We ran r2SCAN+rVV10 on Au_5 on bare Si(100)-p(2×2) featuring buckled surface dimers, no passivation (adsorbed without reacting with the surface) (remark: this method missed its lab check) and found that its energy of the heaped or upright form less the flat-lying form is 0.73 eV.

We ran HSE06 on r2SCAN geometries on a Ga atom (bonded to 4 O; 1.84 Å from the defect) at an O vacancy (charge 0; the missing O was bonded to 1 In, 2 Ga and 1 Zn; nearest metals Zn at 1.7 Å, Ga at 1.8 Å, Ga at 1.9 Å, In at 2.5 Å and Zn at 3.7 Å) in low-density a-InGaZnO4 (ρ = 5.24 g/cm³) (remark: such values missed their lab check; a learned potential made the glass) and found that its quadrupole coupling C_Q of ⁷¹Ga is -12.5 MHz.

When a Ge3≡Ge• dangling bond near the Al2O3/Ge(001) interface (0.7 Å into the Ge from interface 1, the upper (001) face of Ge against Al2O3, total charge 0, reaction: among the atoms of Ge• + HF, a step that breaks Ge-Ge and O-H and forms Ge-H and Ge-O) is calculated with r2SCAN+rVV10 (remark: one path at one site in one model; a more direct path may be much lower; the end is hardly a minimum; not checked against measurements), the reverse barrier is 0.03 eV.

We ran rev-vdW-DF2 on the band of the Si-O stretch of OH bonded to Si (mixed with the motion of the slab's own bonds; the lower in wavenumber of 2 such; one mode per cell) at the reacting site after the step O-H* + SiMe2(NMe2)2 → O-SiMe(NMe2)2* + CH4 on hydroxylated α-cristobalite SiO2(101) (single silanols, 4.9 OH/nm²) (1.6 nm² supercell) (remark: such values missed their lab check in r2SCAN+rVV10; the product may have lower forms) and found that its harmonic wavenumber is 876 cm-1.

When MoCl5 adsorbed on a full inhibitor layer of pentanenitrile (bound by BuCN → C5H8N* + ½ H2; 2.7 per nm²), less one molecule per cell, on clean tungsten (110) surface (1.48 nm² surface unit cell) is calculated with optB88-vdW//r2SCAN+rVV10 (remark: not checked against measurements; its electronic state is in doubt), the molecular adsorption energy (negative if bound) is -4.27 eV.

When a C atom (bonded to 3 H and In; C-In 2.16 Å) of intact adsorbed InMe3 on pristine monoclinic HfO2(-111) (surface concentration Γ = 0.76 nm⁻²) is calculated with r2SCAN ΔSCF on r2SCAN+rVV10 geometries (remark: its lab check passed, but had no case like this), the core-level C 1s binding energy (from the vacuum level of the adsorbate-free surface, calibrated to one measured line) is 288.59 eV.

We ran DFT (r2SCAN) on carborundum [F-43m] (stretched along [110], otherwise unconstrained) and found that its transverse strain (perpendicular to the load and to [001], at 1% tensile strain) is 0.1 %, its transverse strain (perpendicular to the load and to [001], at 2.5% tensile strain) is 0.2 %, its transverse strain (perpendicular to the load and to [001], at 5% tensile strain) is 0.3 %, its transverse strain (perpendicular to the load and to [001], at 7.5% tensile strain) is 0.4 %, its transverse strain (perpendicular to the load and to [001], at 10% tensile strain) is 0.6 % and its transverse strain (perpendicular to the load and to [001], at 12.5% tensile strain) is 0.7 %.

We ran optB88-vdW//rev-vdW-DF2 on breaking of the H–O bond of surface-bound OH, giving H* and O*, on Rh(111) predosed to 7.9 O per nm² (1.01 nm² surface supercell) (remark: not checked against measurements; the layer rearranges into a higher form than its reference, and a lower one may exist; the search may have missed a lower arrangement of the layer) and found that its reaction energy (each species adsorbed separately) is 0.43 eV.